Task: estimate the r2SCAN result for LiIr2Sn2Ge2 (R-3m).
Answer: bulk modulus B0 130 GPa